DFT results

| Formula | Symmetry | System | measured | Method | Remark | Result |
|---|---|---|---|---|---|---|
| Ag2 Ba1 Y1 | P4/mmm | - | - | GGA-PBEsol | - | average DOS within approximately ±0.2 eV of the Fermi level 0.837 states/eV per atom; mean magnitude of the group velocity on the Fermi surface 4.258 10⁵ m/s; shear modulus (VRH average) 20.25 GPa; VRH-averaged elastic modulus E 52.80 GPa; elastic tensor component C11 65.87 GPa; elastic tensor component C12 35.19 GPa |
| Zr2GaC | R3m | (11-20) surface, 8.2 Å film | - | r2SCAN meta-GGA | - | average DOS within approximately ±0.2 eV of the Fermi level 0.571 states/eV per atom |
| C1 Te1 Y3 | Cmcm | (110) surface, 14.6 Å slab | - | SOGGA | - | average DOS within approximately ±0.2 eV of the Fermi level 0.857 states/eV per atom |
| B1 Rh6 Ti2 | Fm-3m | (111) surface, 4.5 Å slab | - | HISS | - | average DOS within approximately ±0.2 eV of the Fermi level 0.726 states/eV per atom |
| TiWN | I41md | - | - | GGA-PBEsol | - | average DOS within approximately ±0.2 eV of the Fermi level 0.565 states/eV per atom; shear modulus (VRH average) 130.2 GPa; VRH-averaged elastic modulus E 336.4 GPa; elastic tensor component C11 548.8 GPa; elastic tensor component C12 156.2 GPa; elastic tensor component C13 177.2 GPa |
| Al4 Ni3 Pt1 | I4/mmm | - | - | GGA-PBEsol | - | average DOS within approximately ±0.2 eV of the Fermi level 0.418 states/eV per atom; shear modulus (VRH average) 64.51 GPa; VRH-averaged elastic modulus E 172.8 GPa; elastic tensor component C11 298.9 GPa; elastic tensor component C12 73.84 GPa; elastic tensor component C13 163.5 GPa |
| Al1 Pt1 Ru1 Zn1 | F-43m | (110) surface, 12.7 Å slab | - | rev-vdW-DF2 | doubtful | average DOS within approximately ±0.2 eV of the Fermi level 0.532 states/eV per atom |
| Co3 Fe2 | - | slab model of the (0001) surface, t_film ≈ 10 Å, surface ∥ parent {111}_cubic, outermost Fe → Ru | - | HSE06 hybrid DFT | - | average DOS within approximately ±0.2 eV of the Fermi level 0.391 states/eV per atom; spin polarization around the Fermi energy 1.70 %; maximum site-projected spin moment 2.163 μ_B |
| LaIrAl | - | (010) film, about 8 Å thick (on the ordered crystal's own axes) | - | GGA-PBEsol | - | average DOS within approximately ±0.2 eV of the Fermi level 0.706 states/eV per atom |
| Ir5 Nb1 Ta4 | P4/mmm | - | - | r2SCAN+SOC | - | average DOS within approximately ±0.2 eV of the Fermi level 0.773 states/eV per atom |
| Ga2 La2 Mg1 | - | slab model of the (100) surface, roughly 8 angstroms thick, using the ordered phase's crystallographic axes, outermost gallium atoms replaced by tin | - | DFT-LDA | - | average DOS within approximately ±0.2 eV of the Fermi level 0.896 states/eV per atom |
| Cu4 P2 Sc1 | R-3m | (11-20) surface, 3.9 Å slab | - | HSEsol | - | average DOS within approximately ±0.2 eV of the Fermi level 0.423 states/eV per atom |
| VW | Fd-3m | (111) surface, 14.1 Å film | - | HSE06 hybrid DFT | - | average DOS within approximately ±0.2 eV of the Fermi level 0.656 states/eV per atom |
| Al4 Cr3 | I4/mmm | - | - | GGA-PBEsol | - | average DOS within approximately ±0.2 eV of the Fermi level 0.486 states/eV per atom; spin polarization around the Fermi energy -14.90 %; shear modulus (VRH average) 97.88 GPa; VRH-averaged elastic modulus E 240.8 GPa; elastic tensor component C11 267.4 GPa; elastic tensor component C12 94.17 GPa |
| corundum-type vanadium(III) oxide | - | - | ordered moment = 1.2 μB (for V) | GGA-PBEsol | - | average DOS within approximately ±0.2 eV of the Fermi level 0.305 states/eV per atom; spin polarization around the Fermi energy 22.89 %; maximum site-projected spin moment 0.863 μ_B |
| WSnS4 | Cm | - | - | rMS-RPBEl | - | average DOS within approximately ±0.2 eV of the Fermi level 0.287 states/eV per atom |
| PtSn4 | P4/nbm | - | - | DFT-LDA | doubtful | average DOS within approximately ±0.2 eV of the Fermi level 0.437 states/eV per atom |
| ScTiGe4 | - | (010) film, about 9 Å thick (on the ordered crystal's own axes), with Lu for the outermost Sc | - | GGA-PBEsol | - | average DOS within approximately ±0.2 eV of the Fermi level 0.621 states/eV per atom |
| Cu3 Ni1 | P-6m2 | (11-20) surface, 6.2 Å slab | - | HSE06 hybrid DFT | doubtful: the cells may be in different spin or electronic states, so their differences needn't come from the stated change | average DOS within approximately ±0.2 eV of the Fermi level 0.224 states/eV per atom; spin polarization around the Fermi energy 9.09 %; maximum site-projected spin moment 1.046 μ_B |
| Ni3B (trinickel boride) | Cmcm | (100) surface, 6.8 Å slab | - | HSEsol | - | average DOS within approximately ±0.2 eV of the Fermi level 0.403 states/eV per atom |
| Ir1 Sc1 Y1 | Pnma | (001) surface, 12.8 Å slab | - | MS-B86bl | - | average DOS within approximately ±0.2 eV of the Fermi level 0.920 states/eV per atom |
| Au4 Ba3 | Immm | (010) surface, 11.7 Å slab | - | DFT-LDA | - | average DOS within approximately ±0.2 eV of the Fermi level 0.495 states/eV per atom |
| Pd1 Rh2 | P-3m1 | (0001) surface, 6.6 Å slab | - | r2SCAN+SOC | - | average DOS within approximately ±0.2 eV of the Fermi level 2.194 states/eV per atom |
| Al2 B1 Ir6 | Fm-3m | - | - | rMS-RPBEl | - | average DOS within approximately ±0.2 eV of the Fermi level 0.561 states/eV per atom |